Crystal, Space group, System, Method, net spin moment [Bohr magnetons per atom]
Fe6CSi2, P-62m, moments aligned ferromagnetically, DFT-PBEsol, 1.2